Simulation summary

| Crystal | Space group | Case | Method | Result |
|---|---|---|---|---|
| SbVSe₄ | - | freestanding sheet, +0.8% uniaxial strain in its plane, at right angles to a shortest lattice vector | PBEsol | density of states within about 0.2 eV of the Fermi level 0.497 states/eV per atom; largest spin moment on one atom 0.380 μB; energy relative to the unstrained cell 0.197 meV/atom; uniaxial stress, positive in tension 0.318 N/m |
| VNbO₄ | I4̄m2, #119 | - | SevenNet-0 (machine-learned potential) | energy relative to the Pc structure 17.49 meV/atom |
| ordered Sc₀.₅In₀.₅N | P3m1, #156 | - | PBEsol | elastic constant C33 158.6 GPa; elastic constant C44 48.46 GPa |
| YScInN3 | Imm2 | - | PBE | lowest optical phonon at the zone centre (negative if imaginary) 112.9 cm⁻¹; mean electronic relative permittivity 9.572; long-wavelength refractive index (mean over directions) 3.094 |